Computed values

With r2SCAN+rVV10, we obtain for TaTe5 (Cmcm) a volume of 31.6 Å^3/atom.
With r²SCAN, we obtain for LaY2Mg2 (Cmcm) a volume of 30.3 Å^3/atom.